Calculated properties

formula & symmetry & case & method & result \\
\hline
Ti4WIr3 & I4/mmm & - & DFT-LDA & mean density of states in a window of roughly ±0.2 eV centred on E$_{F}$ 0.560 states/eV per atom \\
Sn$_{2}$AuSrSi & No. 107 & - & DFT (PBEsol) & mean density of states in a window of roughly ±0.2 eV centred on E$_{F}$ 0.248 states/eV per atom; VRH shear modulus G 24.41 GPa; VRH Young's modulus 65.48 GPa; elastic constant C$_{11}$ 87.67 GPa; elastic constant C$_{12}$ 63.97 GPa; elastic constant C$_{13}$ 52.76 GPa \\
RuCr$_{4}$ & No. 87 & +1% biaxial strain parallel to (001) & revTPSS & mean density of states in a window of roughly ±0.2 eV centred on E$_{F}$ 1.162 states/eV per atom \\
TiAs & No. 194 & +4.5% axial strain along [11$\bar{2}$0] at fixed cross-section & DFT-LDA & mean density of states in a window of roughly ±0.2 eV centred on E$_{F}$ 0.464 states/eV per atom; strain energy E$_{s}$ 20.53 meV/atom; uniaxial stress (+ tensile, − compressive) 8.604 GPa \\
Rh$_{3}$Pd & No. 187 & - & DFT (PBEsol) & mean density of states in a window of roughly ±0.2 eV centred on E$_{F}$ 1.758 states/eV per atom; Fermi velocity averaged over the Fermi surface 3.135 10⁵ m/s; direction-averaged Drude plasma frequency 6.800 eV; intraband plasma frequency ω$_{p}$ (E ∥ ab) 6.709 eV; Drude plasma frequency for light polarized along c 6.978 eV; ⟨ρλ⟩ (orientational average) 4.580 10⁻¹⁶ Ω m² \\
CaCo2Si2 & I4/mmm & -1.2% biaxial strain in the (001) plane & r2SCAN meta-GGA & mean density of states in a window of roughly ±0.2 eV centred on E$_{F}$ 0.339 states/eV per atom; strain energy E$_{s}$ 3.764 meV/atom; mean in-plane normal stress in the tension-positive convention -3.493 GPa \\
NiGe & Pmmn & - & optB88-vdW & mean density of states in a window of roughly ±0.2 eV centred on E$_{F}$ 0.373 states/eV per atom; Fermi velocity averaged over the Fermi surface 4.763 10⁵ m/s \\
ZnCuPtBa & No. 160 & - & HSE06 hybrid DFT & mean density of states in a window of roughly ±0.2 eV centred on E$_{F}$ 0.356 states/eV per atom \\
Au$_{2}$MoMg & No. 123 & cell parameters taken from MgMoIr$_{2}$ & HISS & mean density of states in a window of roughly ±0.2 eV centred on E$_{F}$ 0.303 states/eV per atom; Fermi velocity averaged over the Fermi surface 7.457 10⁵ m/s \\
NiAu2In & P4/mmm & - & DFT-LDA & mean density of states in a window of roughly ±0.2 eV centred on E$_{F}$ 0.600 states/eV per atom; Fermi velocity averaged over the Fermi surface 5.615 10⁵ m/s \\
CuNiSr$_{2}$ & No. 160 & cell parameters taken from Sr$_{2}$AuCu & DFT-LDA & mean density of states in a window of roughly ±0.2 eV centred on E$_{F}$ 0.751 states/eV per atom \\
Ni$_{2}$ZnCa$_{2}$ & No. 71 & - & MS2 & mean density of states in a window of roughly ±0.2 eV centred on E$_{F}$ 0.495 states/eV per atom \\
PdPt$_{6}$Ti & No. 123 & (001) plane strained biaxially by +2%, remaining dimensions unchanged & mTASK & mean density of states in a window of roughly ±0.2 eV centred on E$_{F}$ 0.865 states/eV per atom \\
MgScTiCSn & No. 47 & under uniaxial strain of +2.25% in the [010] direction & SOGGA & mean density of states in a window of roughly ±0.2 eV centred on E$_{F}$ 0.590 states/eV per atom; strain energy E$_{s}$ 4.582 meV/atom; uniaxial stress (+ tensile, − compressive) 3.928 GPa \\
CuCoWTi & No. 47 & under uniaxial strain of +1% in the [001] direction & DFT (PBEsol) & mean density of states in a window of roughly ±0.2 eV centred on E$_{F}$ 0.877 states/eV per atom; Fermi velocity averaged over the Fermi surface 3.817 10⁵ m/s; strain energy E$_{s}$ 0.471 meV/atom; uniaxial stress (+ tensile, − compressive) 1.466 GPa \\
Sr2Ir2GaSi & P4mm & on the lattice of Sr2Ir2GaGe & r2SCAN meta-GGA & mean density of states in a window of roughly ±0.2 eV centred on E$_{F}$ 0.456 states/eV per atom; direction-averaged Drude plasma frequency 3.161 eV; intraband plasma frequency ω$_{p}$ (E ∥ ab) 3.121 eV; Drude plasma frequency for light polarized along c 3.240 eV; ⟨ρλ⟩ (orientational average) 22.26 10⁻¹⁶ Ω m²; product of resistivity and electron mean free path in the ab plane 22.44 10⁻¹⁶ Ω m² \\
LiRh$_{2}$Ti & No. 123 & - & HSE06 hybrid DFT & mean density of states in a window of roughly ±0.2 eV centred on E$_{F}$ 0.326 states/eV per atom; Fermi velocity averaged over the Fermi surface 6.980 10⁵ m/s; VRH shear modulus G 70.16 GPa; VRH Young's modulus 182.2 GPa; elastic constant C$_{11}$ 277.2 GPa; elastic constant C$_{12}$ 127.5 GPa \\
3R-TaSe$_{2}$ & - & under +1.5% shear between [1$\bar{1}$00] and [11$\bar{2}$0] & TM & mean density of states in a window of roughly ±0.2 eV centred on E$_{F}$ 0.785 states/eV per atom; Fermi velocity averaged over the Fermi surface 2.676 10⁵ m/s \\
orthorhombic Cu$_{3}$Ge & - & +1% biaxial strain parallel to (010) & SCAN & mean density of states in a window of roughly ±0.2 eV centred on E$_{F}$ 0.269 states/eV per atom \\
TiSSe & No. 186 & - & rVV10 & mean density of states in a window of roughly ±0.2 eV centred on E$_{F}$ 0.308 states/eV per atom \\
PdAuSrSi$_{2}$ & No. 119 & - & r2SCAN+SOC & mean density of states in a window of roughly ±0.2 eV centred on E$_{F}$ 0.420 states/eV per atom \\
ZrY$_{2}$N$_{3}$ & No. 164 & P = 16 GPa & MS-B86bl & mean density of states in a window of roughly ±0.2 eV centred on E$_{F}$ 0.172 states/eV per atom \\
TiNbMo2 & Fm-3m & - & SCAN & mean density of states in a window of roughly ±0.2 eV centred on E$_{F}$ 1.082 states/eV per atom; Fermi velocity averaged over the Fermi surface 5.147 10⁵ m/s \\
Sn$_{4}$AuCo & No. 123 & - & r2SCAN meta-GGA & mean density of states in a window of roughly ±0.2 eV centred on E$_{F}$ 0.436 states/eV per atom \\